tetragonal rutile tin dioxide, Fe$_{Sn}$ defect, q = +1, 3 unpaired spins
functional: hybrid DFT (HSE06)
Fe self-force constant along the softest principal axis: 17.9 eV/Å²
on-site force constant of Fe along the intermediate principal axis: 19.9 eV/Å²
Fe self-force constant along the stiffest principal axis: 27.3 eV/Å²

β-silicon nitride in P6$_{3}$/m, #176, Fe$_{i}$ defect, q = +1, 3 unpaired spins
functional: DFT (r2SCAN)
Fe self-force constant along the softest principal axis: 3.7 eV/Å²
on-site force constant of Fe along the intermediate principal axis: 4.0 eV/Å²
Fe self-force constant along the stiffest principal axis: 4.0 eV/Å²

MgO in Fm-3m, interstitial Fe, charge +2, 4 unpaired electrons
functional: hybrid DFT (HSE06)
Fe self-force constant along the softest principal axis: 12.5 eV/Å²
on-site force constant of Fe along the intermediate principal axis: 24.0 eV/Å²
Fe self-force constant along the stiffest principal axis: 41.2 eV/Å²

4H-silicon carbide, Fe$_{i}$ defect, 4H polytype, charge state +2
functional: hybrid DFT (HSE06)
Fe self-force constant along the softest principal axis: 24.0 eV/Å²
on-site force constant of Fe along the intermediate principal axis: 29.2 eV/Å²
Fe self-force constant along the stiffest principal axis: 29.2 eV/Å²

boron nitride in F$\bar{4}$3m, #216, Fe$_{i}$ defect, q = +2
functional: DFT (r2SCAN)
remark: rough, as a distortion around the defect is nearly unstable
Fe self-force constant along the softest principal axis: 56.2 eV/Å²
on-site force constant of Fe along the intermediate principal axis: 56.2 eV/Å²
Fe self-force constant along the stiffest principal axis: 58.8 eV/Å²

indium gallium zinc oxide in R3m, #160, Fe$_{i}$ defect, ordered structure, charge state +3, 5 unpaired electrons
functional: DFT (r2SCAN)
Fe self-force constant along the softest principal axis: 11.5 eV/Å²
on-site force constant of Fe along the intermediate principal axis: 14.5 eV/Å²
Fe self-force constant along the stiffest principal axis: 14.7 eV/Å²